DFT results

r2SCAN predicts that hexagonal GaN (P63mc) with Si substituting for 2.78% of the Ga atoms (1.2×10²¹ cm⁻³) (periodically repeated neutral dopants, lattice constants fixed at the undoped r2SCAN values, no SOC) (remark: not checked against measurements) has a Fermi level above the conduction band edge of 1.323 eV.
RPBE//rev-vdW-DF2 predicts that CNH$_{2}$ on C/Rh(111) at an C precoverage of 4.0 atoms/nm² (lateral cell area: 1.01 nm²) (remark: the same calculation in rev-vdW-DF2 missed its lab check on clean surfaces) has a formation energy (against CH4(g), NH3(g) and H2(g)) of 1.50 eV and a change in adsorption energy from the clean surface (positive if weaker) of 0.18 eV.